Calculated properties

We ran r²SCAN+rVV10 on the ligand transfer F* + HBr → Br* + HF, which hands Br to a top Zr atom (originally bonded to 6 F) on (100) surface of β-ZrF$_{4}$ (simulation cell with a 1.54 nm² cross-section parallel to the surface) and found that its interatomic Br-Zr distance in the activated complex (bond made by the reaction) is 2.83 Å, its interatomic H-F distance in the activated complex (bond made by the reaction) is 1.33 Å, its H-Br separation at the saddle point (bond broken in the reaction) is 1.57 Å, its F-Zr separation at the saddle point (bond broken in the reaction) is 2.05 Å and its lower bound on the magnitude of the transition-state imaginary frequency is 380 1/cm.